Relaxed structures from a DFT study of interstitial F in Al4Sb3As (P-43m)

They can include metastable forms and reference structures, such as a clean host or a free molecule. Learned potentials proposed many of the starting structures, and made any amorphous part.

A periodic cell (Al48As12FSb36, atomic moments summing to 0.5 μB), relaxed in r2SCAN+rVV10 with forces of up to 0.12 eV/Å left:
97
Lattice="6.0351 12.0703 6.0351 6.0351 6.0351 -12.0703 -6.0351 12.0703 -6.0351" pbc="T T T"
Al 1.431 19.577 -16.612
Sb 3.035 12.031 -15.06
Sb 2.978 18.126 -15.012
Al 1.429 16.642 -13.49
Al 4.594 19.538 -13.495
Sb 3.026 9.033 -12.055
As 0.02 12.057 -12.075
Sb -3.004 15.073 -12.071
Sb 3.021 15.072 -12.07
As -0.022 18.108 -12.069
Sb 2.999 21.113 -12.07
As 5.998 24.095 -12.078
As 6.014 6.062 -12.022
Al 4.583 10.653 -10.648
Al 1.434 13.527 -10.614
Al 4.587 16.65 -10.632
Al -1.479 16.684 -10.619
Al 1.432 19.541 -10.622
Al 4.566 22.662 -10.619
Al 7.435 25.469 -10.585
Sb 3.006 12.069 -9.06
Sb -0.003 15.143 -9.058
Sb 6.04 15.087 -9.055
Sb 3.019 18.1 -9.059
Sb 6.042 27.146 -9.058
Sb 3.02 6.025 -9.041
Sb 6.019 9.115 -9.04
Sb 6.041 21.112 -9.047
Sb 3.017 24.13 -9.045
Al 4.585 7.495 -7.488
Al 1.449 10.616 -7.483
Al 7.493 10.652 -7.477
Al -1.449 13.526 -7.521
Al 4.585 13.507 -7.495
Al 7.495 16.648 -7.483
Al 1.444 16.683 -7.467
Al 4.59 19.532 -7.486
Al 10.625 19.53 -7.476
Al 1.444 22.684 -7.473
Al 7.497 22.665 -7.467
Al 4.599 25.569 -7.483
F -3.009 11.719 -6.052
As 0.021 12.094 -6.074
As 0.032 5.999 -6.019
Sb 3.007 9.045 -6.027
As 6.031 12.078 -6.026
Sb -3.02 15.093 -6.032
Sb 3.013 15.078 -6.049
Sb 9.065 15.076 -6.037
As 0.004 18.133 -6.006
As 6.045 18.093 -6.034
Sb 3.017 21.099 -6.04
Al -1.756 10.785 -4.865
Al 1.381 7.534 -4.552
Al 4.58 10.618 -4.591
Al 1.445 13.502 -4.597
Al 7.489 13.511 -4.586
Al 4.59 16.631 -4.61
Al -1.454 16.661 -4.593
Al 10.62 16.651 -4.586
Al 7.483 19.539 -4.575
Al 4.599 22.671 -4.617
Al 1.413 19.603 -4.526
Sb -0.145 9.195 -3.144
Sb 3.005 18.064 -3.053
Sb 3.05 24.159 -3.103
Sb 0.011 3.001 -3.006
Sb 2.983 6.066 -3.016
Sb 6.03 9.052 -3.013
Sb 3.005 12.056 -3.016
Sb -0.014 15.072 -3.025
Sb 6.039 15.084 -3.014
Sb -2.99 18.136 -3.009
Sb 6.027 21.111 -3.008
Sb 0.155 21.265 -2.875
Al -1.419 7.532 -1.509
Al 1.403 10.574 -1.489
Al 4.582 13.493 -1.456
Al 1.441 16.632 -1.452
Al 4.628 19.436 -1.487
Al -1.381 19.599 -1.481
Al 1.448 4.591 -1.438
Al 4.576 7.478 -1.437
Al 7.501 16.636 -1.439
Al 1.779 22.88 -1.145
As -0.004 6.065 -0.026
Sb 3.018 9.066 0.002
As 6.015 12.05 0
As 0.015 12.056 0.004
Sb 3.02 15.073 -0.001
Sb 3.016 20.839 0.005
Al 1.457 7.479 1.439
Al 7.466 13.504 1.42
Al 4.595 16.632 1.449
Al 4.636 10.561 1.495
Al 1.458 13.495 1.453
Sb 3.034 12.05 3.014

A periodic cell (Al48As12FSb36, charge -1), relaxed in r2SCAN+rVV10 with forces of up to 0.14 eV/Å left:
97
Lattice="6.0351 12.0703 6.0351 6.0351 6.0351 -12.0703 -6.0351 12.0703 -6.0351" pbc="T T T"
Al 1.451 19.579 -16.616
Sb 3.008 12.063 -15.068
Sb -0.004 15.083 -15.075
Sb 2.977 18.117 -15.003
Al 1.431 16.641 -13.47
Al 4.579 19.555 -13.488
Al 4.566 25.582 -13.506
Sb 3.02 9.049 -12.059
As 0.003 12.07 -12.058
As 6.015 12.101 -12.086
As 6.03 18.098 -12.056
Sb 2.996 21.124 -12.053
As 6.01 24.122 -12.059
Sb 2.986 15.062 -12.032
As -0.021 18.073 -12.027
Al 4.589 10.644 -10.634
Al 7.472 13.519 -10.621
Al 1.377 13.552 -10.553
Al -1.45 16.619 -10.553
Al 4.567 16.651 -10.618
Al 1.435 19.538 -10.609
Al 7.475 19.547 -10.61
Al 4.564 22.685 -10.604
Al 7.462 25.557 -10.606
Sb 3.027 12.088 -9.075
Sb 3.015 6.034 -9.041
Sb -0.006 9.06 -9.029
Sb 5.99 9.058 -9.033
Sb 9.029 12.07 -9.034
Sb 6.031 15.093 -9.044
Sb 2.986 18.073 -9.038
Sb 9.055 18.108 -9.041
Sb 6.019 21.113 -9.039
Sb 3.005 24.142 -9.032
Sb -0.162 14.97 -8.919
Al 1.535 10.592 -7.497
Al 7.455 10.615 -7.473
Al 4.581 13.518 -7.476
Al 1.378 16.603 -7.507
Al 7.484 16.658 -7.474
Al 4.567 19.528 -7.482
Al 10.633 19.54 -7.459
Al 1.438 22.685 -7.467
Al 7.478 22.684 -7.468
Al 4.581 25.588 -7.464
Al 4.586 7.459 -7.449
Al -1.628 13.256 -7.21
Sb 3.012 3.028 -6.026
As -0.002 6.032 -6.013
Sb 3.026 9.015 -6.003
As -6.014 12.065 -6.022
F -2.595 12.071 -6.024
As 0.231 12.063 -6.021
As 6.026 12.074 -6.017
Sb 3.035 15.122 -6.045
Sb 9.051 15.094 -6.015
Sb -3.06 15.157 -6.01
As -0.011 18.101 -6.035
As 6.046 18.116 -6.025
Sb 3.013 21.105 -6.031
Al -1.627 10.872 -4.826
Al 4.579 10.618 -4.574
Al 1.533 13.544 -4.554
Al 7.476 13.523 -4.571
Al -1.459 16.674 -4.574
Al 4.597 16.668 -4.589
Al 10.632 16.668 -4.579
Al 1.428 19.547 -4.584
Al 7.481 19.566 -4.565
Al 4.587 22.684 -4.598
Al 1.373 7.54 -4.537
Sb -0.165 9.171 -3.116
Sb 2.987 24.116 -3.076
Sb -0.003 3.015 -3.003
Sb 2.984 6.06 -3.031
Sb 6.027 9.046 -3.004
Sb 3.03 12.054 -2.975
Sb -0.01 15.074 -3.02
Sb 6.027 15.092 -3.003
Sb 3.008 18.095 -3.022
Sb -0.038 21.109 -3.023
Al -1.454 7.534 -1.473
Al 1.375 10.591 -1.491
Al 1.452 22.663 -1.465
Al 1.431 4.622 -1.448
Al 4.561 7.476 -1.441
Al 4.585 13.514 -1.427
Al 1.43 16.649 -1.447
Al 7.479 16.663 -1.433
Al 4.581 19.527 -1.441
Sb 2.978 9.059 -0.021
As 6.023 12.064 0.013
Sb 3.005 15.088 0.011
Sb 2.98 21.048 -0.009
Al 4.558 10.61 1.44
Al 7.471 13.523 1.44
Al 4.578 16.655 1.463

A periodic cell (Al48As12FSb36, charge +1), relaxed in r2SCAN+rVV10:
97
Lattice="6.0351 12.0703 6.0351 6.0351 6.0351 -12.0703 -6.0351 12.0703 -6.0351" pbc="T T T"
Al 1.439 19.554 -16.661
Sb 2.991 18.083 -15.101
Sb 3.009 12.105 -15.048
Al 4.59 13.535 -13.481
Al 1.433 16.641 -13.521
Al 4.533 19.526 -13.519
Al 4.572 25.588 -13.509
As 6.036 12.066 -12.06
Sb -3.002 15.084 -12.066
Sb 2.99 15.079 -12.062
As 5.968 18.044 -12.086
As 0 18.093 -12.071
Sb 3.004 21.115 -12.063
As 6.017 24.132 -12.053
Sb 3.015 9.048 -12.048
Al 4.59 10.622 -10.611
Al 1.437 13.501 -10.619
Al 7.477 13.513 -10.611
Al 4.541 16.619 -10.596
Al -1.439 16.655 -10.614
Al 7.362 19.438 -10.56
Al 1.441 19.539 -10.618
Al 4.563 22.682 -10.615
Sb 3.016 12.069 -9.052
Sb 0.005 15.083 -9.051
Sb 6.025 27.144 -9.06
Sb 6.039 9.051 -9.05
Sb 9.05 12.068 -9.048
Sb 6.031 15.082 -9.044
Sb 3.01 18.105 -9.038
Sb 0.004 21.117 -9.049
Sb 6.026 21.134 -9.041
Sb 3.009 24.133 -9.036
Al 4.599 7.462 -7.497
Al 1.447 10.616 -7.495
Al 7.483 10.622 -7.48
Al -1.455 13.513 -7.499
Al 4.584 13.511 -7.478
Al 1.443 16.652 -7.475
Al 7.475 16.653 -7.475
Al 4.585 19.543 -7.47
Al 10.612 19.566 -7.469
Al 1.452 22.671 -7.472
Al 7.496 22.68 -7.465
Al 4.59 25.576 -7.481
Sb 3.067 9.081 -6.075
As -0.017 12.05 -6.057
As 0.129 6.156 -6.014
Sb -3.022 9.058 -6.033
As 6.058 12.091 -6.031
Sb -3.023 15.073 -6.045
Sb 3.014 15.081 -6.033
Sb 9.046 15.093 -6.026
As 0.013 18.102 -6.016
As 6.03 18.093 -6.022
Sb 3.018 21.106 -6.019
As 6.033 24.124 -6.037
Al 1.55 7.571 -4.556
Al -1.45 10.619 -4.585
Al 4.637 10.607 -4.626
Al 1.431 13.494 -4.628
Al 7.489 13.529 -4.563
Al 4.577 16.643 -4.581
Al -1.485 16.671 -4.621
Al 10.628 16.657 -4.594
Al 1.454 19.544 -4.558
Al 7.478 19.54 -4.579
Al 4.585 22.686 -4.588
Sb 2.973 11.983 -3.085
Sb -0.084 15.031 -3.083
Sb 0.033 3.005 -2.99
Sb 3.04 6.039 -3.002
Sb -0.011 9.046 -3.013
Sb 6.034 15.106 -2.984
Sb 3.038 18.095 -2.98
Sb 9.054 18.091 -3.024
Sb -0.003 21.116 -3.001
Sb 6.031 21.116 -3.023
Sb 3.01 24.132 -3.027
Al 4.634 13.371 -1.564
Al 1.298 16.698 -1.565
Al 1.465 4.598 -1.431
Al 4.605 7.479 -1.432
Al 1.43 10.585 -1.436
Al 7.507 16.67 -1.414
Al 4.606 19.57 -1.415
Al 1.444 22.696 -1.448
Sb 2.59 14.657 -0.462
Sb 3.015 9.037 0.007
As 6.031 12.048 0.016
F 3.913 16.015 0.487
Al 7.492 13.522 1.438
Al 1.455 19.556 1.444
Al 4.579 10.598 1.455
Al 4.851 16.924 1.637
Sb 3.027 12.065 3.024
As 6.031 12.073 6.028

A periodic cell (Al24As6FSb18, charge -1), relaxed in r2SCAN+rVV10 with forces of up to 0.20 eV/Å left:
49
Lattice="-6.0351 -6.0351 6.0351 -6.0351 6.0351 6.0351 -6.0351 0 -12.0703" pbc="T T T"
Sb -9.033 -0.017 -9.04
Al -10.572 -1.48 -7.455
Al -7.432 1.428 -7.458
Al -10.604 4.529 -7.47
Sb -9.014 -3.061 -6.008
As -6.051 -0.108 -6.027
As -12.032 -0.014 -6.04
Sb -9.041 2.977 -6.006
Al -10.614 -4.642 -4.616
Al -13.48 -1.462 -4.613
Al -13.502 4.558 -4.582
Al -7.488 -1.485 -4.52
Al -10.572 1.381 -4.549
Sb -3.135 0.128 -3.164
Sb -12.065 -3.069 -3.084
Sb -15.058 -0.045 -3.008
Sb -12.05 2.972 -3.024
Sb -9.129 -0.136 -2.918
Sb -6.032 2.991 -2.909
Al -4.502 -1.419 -1.498
Al -13.484 1.41 -1.43
Al -7.492 1.357 -1.44
Al -10.614 4.53 -1.427
Al -10.703 -1.698 -1.261
F -11.792 -3.136 0.016
Sb -8.783 -3.029 -0.004
As -12.056 -0.022 0.037
As -5.96 -0.013 -0.003
Sb -9.003 2.983 0.004
Al -10.824 -4.288 1.142
Al -10.579 1.421 1.438
Al -4.546 1.442 1.446
Al -13.485 -1.495 1.496
Al -7.346 -1.44 1.49
Al -7.515 4.614 1.486
Sb -9.023 -0.051 3.018
Sb -15.094 -0.029 3.036
Sb -11.999 2.986 3.02
Sb -6.03 3.004 3.002
Sb -5.982 -3.064 3.069
Al -7.503 -4.68 4.529
Al -10.577 -1.488 4.635
Al -13.412 1.371 4.558
Al -7.453 1.42 4.581
Sb -8.984 -3.06 6.029
Sb -9.026 3.001 6.017
As -6.032 5.987 6.009
As -12.017 -0.047 6.07
Al -10.582 1.431 7.49

A periodic cell (Al48As12FSb36, charge +1), relaxed in r2SCAN+rVV10 with forces of up to 0.20 eV/Å left:
97
Lattice="6.0351 12.0703 6.0351 6.0351 6.0351 -12.0703 -6.0351 12.0703 -6.0351" pbc="T T T"
Al 1.424 19.555 -16.674
Sb 2.978 18.084 -15.108
Sb 3.022 12.182 -14.976
Al 1.421 16.645 -13.528
Al 4.526 19.525 -13.531
Al 4.609 13.589 -13.431
Sb 3.021 9.045 -12.065
As 6.041 12.065 -12.056
Sb -2.996 15.076 -12.075
As 5.924 18.01 -12.091
As -0.009 18.1 -12.075
Sb 3.002 21.11 -12.069
Sb 2.966 15.095 -12.036
Al 4.584 10.624 -10.618
Al 1.417 13.495 -10.622
Al 7.478 13.515 -10.608
Al 4.511 16.624 -10.574
Al -1.443 16.657 -10.622
Al 7.362 19.4 -10.635
Al 1.431 19.547 -10.624
Al 4.58 22.67 -10.63
Sb 3.022 6.038 -9.052
Sb 6.033 9.052 -9.053
Sb 3.009 12.067 -9.056
Sb 6.076 21.121 -9.086
Sb 3.021 24.121 -9.057
Sb 6.023 27.139 -9.072
Sb 9.043 12.069 -9.034
Sb -0.004 15.082 -9.048
Sb 6.025 15.08 -9.047
Sb 2.998 18.124 -9.025
Al 4.589 7.488 -7.484
Al 1.437 10.618 -7.498
Al 7.469 10.62 -7.476
Al -1.459 13.52 -7.49
Al 4.579 13.512 -7.483
Al 7.492 16.64 -7.489
Al 1.433 16.658 -7.475
Al 4.619 19.55 -7.493
Al 1.477 22.653 -7.487
Al 7.504 22.689 -7.48
Al 4.593 25.571 -7.496
As -0.017 12.052 -6.053
Sb -3.05 15.078 -6.06
As 0.062 6.09 -6.04
Sb 3.035 9.085 -6.04
As 6.036 12.083 -6.026
Sb 3.008 15.079 -6.037
Sb 9.075 15.076 -6.042
As -0.015 18.094 -6.025
As 6.049 18.085 -6.042
Sb 3.04 21.089 -6.031
As 6.025 24.113 -6.046
Al 1.494 7.526 -4.58
Al -1.458 10.622 -4.59
Al 4.604 10.633 -4.588
Al 1.416 13.515 -4.626
Al 7.504 13.518 -4.595
Al 4.584 16.645 -4.605
Al -1.522 16.674 -4.631
Al 10.622 16.663 -4.595
Al 1.451 19.534 -4.589
Al 7.481 19.544 -4.591
Al 4.582 22.683 -4.591
Sb -0.117 15.04 -3.105
Sb 3.025 6.031 -3.019
Sb -0.008 9.049 -3.022
Sb 6.023 9.049 -3.014
Sb 2.967 12.063 -3.01
Sb 6.066 15.105 -3.023
Sb 3.031 18.078 -3.009
Sb 0.012 21.101 -3.017
Sb 6.029 21.107 -3.025
Sb 3.018 24.127 -3.019
Al 1.313 16.657 -1.602
Al 1.443 4.595 -1.456
Al 4.744 13.401 -1.521
Al 1.438 22.695 -1.454
Al 4.585 7.478 -1.444
Al 1.42 10.588 -1.43
Al 7.513 16.661 -1.433
Al -1.427 19.532 -1.446
Al 4.584 19.559 -1.442
Sb 2.653 14.62 -0.497
Sb 3.013 9.038 0.007
As 6.081 12.012 0.027
As 0.021 18.064 0.007
Sb 3.013 21.121 -0.006
F 3.5 16.083 0.797
Al 7.51 13.519 1.439
Al 1.465 19.549 1.445
Al 4.585 10.593 1.454
Al 4.771 16.929 1.661
Sb 3.02 12.062 3
Sb 6.05 15.074 3.007
Al 4.572 13.53 4.574
As 6.02 12.072 6.015

A periodic cell (Al48As12FSb36, charge +1), relaxed in r2SCAN+rVV10 with forces of up to 0.20 eV/Å left:
97
Lattice="6.0351 12.0703 6.0351 6.0351 6.0351 -12.0703 -6.0351 12.0703 -6.0351" pbc="T T T"
Al 4.606 13.516 -13.491
Al 1.424 16.606 -13.516
Al 4.605 25.623 -13.493
Sb 2.532 20.794 -12.564
As 0.009 12.073 -12.051
Sb 3.02 15.078 -12.056
As -0.084 18.006 -12.08
As 5.991 18.15 -12.059
Sb 3.097 9.042 -12.002
As 6.057 12.061 -12.041
F 4.194 21.553 -11.392
Al 4.635 10.631 -10.569
Al 1.448 13.521 -10.606
Al 7.476 13.553 -10.621
Al -1.499 16.574 -10.605
Al 4.571 16.67 -10.626
Al 1.298 19.457 -10.62
Al 7.478 19.589 -10.614
Al 4.881 22.853 -10.434
Sb 0.007 9.052 -9.05
Sb 3.026 18.161 -9.081
Sb 3.001 24.113 -9.093
Sb 6.018 27.137 -9.063
Sb 6.077 8.985 -8.988
Sb -3.009 12.079 -9.05
Sb 3.025 12.061 -9.039
Sb 0.013 15.084 -9.025
Sb 6.022 15.107 -9.047
Sb 6.173 21.145 -8.912
Al 4.544 7.45 -7.457
Al 1.447 10.625 -7.475
Al 7.382 10.831 -7.524
Al -1.441 13.516 -7.468
Al 4.541 13.569 -7.487
Al 1.436 16.715 -7.495
Al 7.48 16.681 -7.494
Al 4.595 19.591 -7.477
Al 1.455 22.678 -7.485
Al 4.585 25.555 -7.498
Al 7.589 22.728 -7.377
Sb 2.996 27.107 -6.056
As 0.009 6.036 -6.025
Sb 3.01 9.05 -6.022
As 0.014 12.075 -6.024
As 5.968 12.139 -5.999
Sb -3.015 15.085 -6.024
Sb 2.989 15.132 -6.039
Sb 9.049 15.109 -6.04
As -0.02 18.13 -6.03
As 6.039 18.122 -6.045
Sb 3.018 21.127 -6.022
Al 1.452 7.477 -4.57
Al -1.399 10.559 -4.638
Al 4.553 10.632 -4.572
Al -4.574 13.488 -4.613
Al 1.435 13.551 -4.582
Al 7.485 13.554 -4.589
Al -1.451 16.661 -4.59
Al 4.601 16.667 -4.604
Al 10.624 16.666 -4.588
Al 1.446 19.557 -4.582
Al 7.487 19.563 -4.588
Al 4.593 22.697 -4.578
Sb -3.048 11.932 -3.111
Sb 0.007 3.011 -3.015
Sb -2.986 6.044 -2.996
Sb 3.017 6.012 -3.014
Sb 0.017 9.044 -2.991
Sb 6.02 9.06 -3.021
Sb 2.999 12.097 -3.01
Sb -0.021 15.109 -2.986
Sb 6.03 15.094 -3.012
Sb 3.023 18.091 -3.034
Sb 9.038 18.092 -3.02
Sb 0.005 21.129 -3.018
Al -1.477 13.397 -1.602
Al 4.56 7.494 -1.451
Al 4.602 19.527 -1.471
Al 1.459 22.697 -1.454
Al 1.447 4.581 -1.438
Al 1.422 10.664 -1.439
Al 4.591 13.521 -1.446
Al 1.47 16.667 -1.432
Al 7.478 16.655 -1.437
Sb 2.999 9.075 -0.006
As 6.035 12.055 -0.012
Sb 3.031 15.093 0.01
As 0.081 18.178 0.004
Sb 3.051 21.111 -0.043
Al 4.587 10.623 1.441
Al 7.469 13.499 1.445
Al 4.602 16.664 1.459
Al 1.515 19.6 1.465
Sb 3.044 6.082 3.013
Sb 3.016 12.076 3.002
Al 4.59 13.518 4.577
As 6.032 12.062 6.023

A periodic cell (Al48As12FSb36, charge +1), relaxed in r2SCAN+rVV10 with forces of up to 0.26 eV/Å left:
97
Lattice="6.0351 12.0703 6.0351 6.0351 6.0351 -12.0703 -6.0351 12.0703 -6.0351" pbc="T T T"
Sb 0.01 15.077 -15.077
Al 1.455 16.667 -13.531
Sb 3.014 21.203 -12.189
Sb -3.012 15.079 -12.062
Sb 3.004 15.073 -12.081
As -0.007 18.097 -12.078
As 6.039 24.121 -12.054
Al 1.251 19.81 -10.837
Al 4.689 16.55 -10.7
Al 4.58 10.628 -10.638
Al 1.443 13.497 -10.629
Al -1.463 16.669 -10.618
Al 7.489 19.548 -10.611
Al 4.561 22.683 -10.626
F 2.448 19.179 -9.701
Sb 6.024 9.05 -9.071
Sb 3.013 12.065 -9.055
Sb -0.018 15.069 -9.071
Sb 5.994 21.076 -9.056
Sb 9.038 24.116 -9.053
Sb 3.049 6.011 -9.019
Sb 6.093 15.052 -9.019
Sb 3.013 24.133 -9.05
Sb 3.412 17.631 -8.636
Al 7.451 10.685 -7.559
Al 4.585 7.492 -7.485
Al 1.434 10.624 -7.489
Al -1.467 13.503 -7.491
Al 4.584 13.501 -7.49
Al 7.532 16.654 -7.452
Al 1.44 22.682 -7.502
Al 7.458 22.669 -7.495
Al 4.586 25.585 -7.482
Al 1.337 16.564 -7.383
Al 4.744 19.518 -7.316
Sb 3.009 21.079 -6.063
Sb 3.001 9.047 -6.043
As -6.032 12.064 -6.032
As -0.003 12.074 -6.042
As 6.026 12.073 -6.038
Sb -3.023 15.083 -6.046
Sb 3.052 15.074 -5.999
Sb 9.076 15.066 -6.015
As -0.02 18.128 -6.022
Sb 9.053 21.122 -6.045
As 6.026 24.122 -6.041
As 6.154 18.066 -5.908
Al 1.437 7.483 -4.591
Al -1.449 10.621 -4.599
Al 4.519 10.671 -4.61
Al -4.591 13.521 -4.596
Al 1.413 13.522 -4.575
Al 7.48 13.514 -4.587
Al -1.465 16.653 -4.592
Al 10.64 16.653 -4.579
Al 1.453 19.551 -4.571
Al 4.575 22.671 -4.605
Al 4.614 16.655 -4.531
Al 7.556 19.574 -4.515
Sb 3.001 6.029 -3.019
Sb -0.014 9.048 -3.022
Sb 5.937 9.113 -3.021
Sb -3.02 12.064 -3.033
Sb 2.987 12.103 -3.011
Sb -0.003 15.103 -3.014
Sb 6.048 15.061 -2.988
Sb 3.017 18.1 -3.003
Sb 0.002 21.111 -3.004
Sb 6.026 21.119 -3.014
Sb 3.013 24.117 -3.028
Al 1.435 4.583 -1.451
Al -1.458 7.469 -1.464
Al 4.556 7.485 -1.462
Al 1.433 10.625 -1.465
Al -1.463 13.518 -1.475
Al 4.59 13.502 -1.428
Al 1.452 16.651 -1.432
Al 7.486 16.654 -1.431
Al -1.436 19.538 -1.438
Al 4.59 19.55 -1.44
Al 1.448 22.688 -1.443
As -0.005 6.038 -0.006
Sb 3.017 9.076 -0.01
As 6.046 12.049 0.01
As -0.001 12.087 -0.007
Sb 3.02 15.073 0.011
As 6.033 18.096 0.006
Sb 3.017 21.114 0.001
Al 1.47 7.481 1.403
Al 1.45 19.549 1.45
Al 4.596 10.616 1.458
Al 7.483 13.514 1.45
Al 4.588 16.651 1.452
Sb 3.027 6.069 2.985
Sb 3.025 12.065 3.022
Sb 6.034 15.076 3.019
Al 4.592 13.514 4.592

A periodic cell (Al24As6FSb18, charge +1), relaxed in HSE06 with forces of up to 0.14 eV/Å left:
49
Lattice="-6.0351 -6.0351 6.0351 -6.0351 6.0351 6.0351 -6.0351 0 -12.0703" pbc="T T T"
Sb -9.028 0.011 -9.054
Al -7.479 1.474 -7.477
Al -10.585 -1.419 -7.45
Sb -9.035 -2.991 -6.009
As -6.047 0.003 -6.039
As -11.933 0.134 -6.014
Sb -8.999 3.078 -6.045
As -12.057 6.031 -6.023
Al -10.598 -4.567 -4.585
Al -7.472 -1.439 -4.569
Al -4.611 1.439 -4.596
Al -10.521 1.551 -4.551
Al -13.506 4.585 -4.579
Al -13.233 -1.177 -4.38
Sb -3.063 -0.072 -3.061
Sb -6.109 2.985 -3.059
Sb -12.009 -3.016 -2.97
Sb -6.046 -3.026 -3.006
Sb -9.046 -0.005 -3.01
Sb -15.073 0.062 -2.966
Sb -12.058 3.038 -3.006
Al -4.604 -1.486 -1.431
Al -16.633 -1.441 -1.447
Al -10.587 -1.436 -1.406
Al -7.514 1.432 -1.434
Al -13.49 1.494 -1.405
Al -10.623 4.599 -1.441
Sb -9.06 -3.032 0.034
As -6.09 -0.055 0.003
As -12.034 0.029 0.019
Sb -9.063 3.012 -0.005
Al -13.513 -1.389 1.433
Al -7.488 4.556 1.415
Al -7.518 -1.489 1.486
Al -4.703 1.345 1.522
Al -10.599 1.463 1.484
Sb -15.09 0.008 3.028
Sb -6.042 3.046 3.029
Sb -6.02 -2.995 3.056
Sb -9.026 0.009 3.059
Al -7.425 -4.721 4.471
Al -10.762 -1.377 4.48
Al -13.534 1.46 4.597
Al -7.461 1.475 4.631
Sb -9.479 -3.429 5.576
As -12.082 0.02 6.063
Sb -9.047 3.029 6.056
F -8.142 -2.088 6.542
Al -10.605 1.47 7.508

A periodic cell (Al24As6FSb18, net moment 1 μB), relaxed in HSE06 with forces of up to 0.25 eV/Å left:
49
Lattice="-6.0351 -6.0351 6.0351 -6.0351 6.0351 6.0351 -6.0351 0 -12.0703" pbc="T T T"
Al -10.611 -1.463 -7.489
Al -7.413 1.335 -7.541
Sb -9.055 -3.022 -6.035
As -6.003 -0.044 -6.018
Sb -9.063 2.711 -6.037
Al -7.488 -1.466 -4.589
Al -4.62 1.48 -4.573
Al -10.638 -4.551 -4.542
Al -10.7 1.331 -4.528
Sb -12.111 -2.981 -3.009
Sb -6.026 -3.015 -3.005
Sb -9.04 -0.035 -2.992
Sb -3.03 0.012 -3.033
Sb -12.035 3.046 -3.02
Al -13.512 1.471 -1.487
Al -7.463 1.476 -1.482
Al -10.628 -1.451 -1.429
Al -4.575 -1.432 -1.448
Al -10.569 4.56 -1.401
Al -16.333 -1.198 -1.156
Sb -9.065 -3.011 0.017
F -15.072 -0.325 -0.022
As -6.033 0.02 -0.006
As -12.025 0.054 -0.027
Sb -8.979 3.009 0.052
Al -13.813 -1.233 1.173
Al -7.487 -1.431 1.441
Al -10.597 1.461 1.464
Al -4.601 1.471 1.473
Al -7.408 4.598 1.515
Sb -12.214 -2.94 2.879
Sb -6.036 -3.012 2.999
Sb -9.032 0.013 3.028
Sb -3.022 -0.038 2.981
Sb -15.112 0.04 3.095
Sb -5.885 3.093 3.15
Al -10.683 -1.452 4.51
Al -7.499 -4.574 4.564
Al -13.512 1.47 4.617
Al -7.441 1.475 4.573
Sb -9.117 -3.033 5.978
As -6.066 -0.051 6.017
As -12.065 0.001 6.024
Sb -9.033 3.023 6.009
As -6.076 -5.978 6.063
Al -7.537 -1.478 7.43
Al -10.631 1.476 7.437
Al -7.469 4.578 7.462
Sb -9.032 0.049 8.954

A periodic cell (Al24As6FSb18, charge -1), relaxed in HSE06 with forces of up to 0.15 eV/Å left:
49
Lattice="-6.0351 -6.0351 6.0351 -6.0351 6.0351 6.0351 -6.0351 0 -12.0703" pbc="T T T"
Sb -9.03 0.017 -9.06
Al -10.605 -1.404 -7.475
Al -7.488 1.453 -7.45
Sb -9.066 -2.931 -5.994
As -12.055 0.022 -6.006
As -6.004 0.023 -6.016
Sb -9.092 2.961 -6.003
Al -7.457 -1.406 -4.574
Al -10.599 -4.545 -4.536
Al -10.663 1.474 -4.492
Al -4.606 1.519 -4.546
Al -13.463 4.567 -4.536
Sb -12.086 -2.987 -2.98
Sb -9.008 0.029 -3.001
Sb -3.014 0.035 -3.017
Sb -12.19 2.927 -2.878
Al -10.523 -1.47 -1.458
Al -4.57 -1.433 -1.452
Al -7.433 1.514 -1.472
Al -16.622 -1.457 -1.448
Al -10.658 4.548 -1.438
Al -13.675 1.213 -1.178
Sb -9 -3.022 0.03
As -18.072 0.002 0.031
F -14.647 0.026 0.01
As -11.82 0.017 0.021
As -6.013 0.032 -0.004
Sb -9.006 3.058 0.006
Al -13.676 -1.182 1.214
Al -7.453 -1.423 1.461
Al -10.507 1.492 1.497
Al -4.568 1.475 1.457
Al -7.464 4.628 1.451
Sb -12.174 -2.892 2.917
Sb -6.011 -3.003 3.036
Sb -12.057 3.02 3.022
Sb -6.04 3.034 3.019
Sb -15.117 0.011 3.102
Sb -9.004 0.003 3.065
Al -10.638 -1.476 4.544
Al -7.457 -4.597 4.608
Al -13.496 1.44 4.611
Al -7.459 1.469 4.617
Sb -9.045 -3.013 6.014
As -12.025 0.012 6.035
Sb -9.027 3.057 6.042
Al -7.483 -1.443 7.472
Al -10.599 1.482 7.473
Sb -9.066 -0.003 8.999

A periodic cell (Al24As6FSb18, charge +1), relaxed in DD-RSH-CAM with forces of up to 0.21 eV/Å left:
49
Lattice="-6.0351 -6.0351 6.0351 -6.0351 6.0351 6.0351 -6.0351 0 -12.0703" pbc="T T T"
Sb -9.03 0.014 -9.052
Al -7.473 1.469 -7.472
Al -10.585 -1.42 -7.447
Sb -9.031 -2.99 -6.006
As -6.043 0.001 -6.035
As -11.948 0.119 -6.012
Sb -9.005 3.067 -6.045
As -12.056 6.031 -6.017
Al -10.599 -4.566 -4.586
Al -7.471 -1.433 -4.564
Al -4.61 1.443 -4.597
Al -10.535 1.538 -4.555
Al -13.51 4.587 -4.579
Al -13.264 -1.186 -4.379
Sb -3.057 -0.066 -3.063
Sb -6.112 2.992 -3.065
Sb -12.015 -3.017 -2.971
Sb -6.042 -3.024 -3.006
Sb -9.046 0.002 -3.006
Sb -15.085 0.068 -2.958
Sb -12.06 3.039 -3.008
Al -4.601 -1.478 -1.432
Al -16.636 -1.442 -1.439
Al -10.59 -1.435 -1.409
Al -7.507 1.438 -1.432
Al -13.486 1.494 -1.404
Al -10.624 4.6 -1.441
Sb -9.06 -3.032 0.029
As -6.086 -0.052 0.003
As -12.036 0.027 0.02
Sb -9.066 3.012 -0.006
Al -13.521 -1.39 1.427
Al -7.484 4.556 1.412
Al -7.517 -1.486 1.48
Al -4.695 1.35 1.513
Al -10.601 1.46 1.483
Sb -6.014 -2.992 3.049
Sb -15.091 0.007 3.027
Sb -6.036 3.046 3.027
Sb -9.023 0.008 3.056
Al -7.41 -4.721 4.47
Al -10.758 -1.383 4.477
Al -13.53 1.458 4.596
Al -7.457 1.473 4.626
Sb -9.446 -3.416 5.586
Sb -9.045 3.031 6.047
As -12.078 0.017 6.059
F -8.163 -2.105 6.575
Al -10.606 1.471 7.498
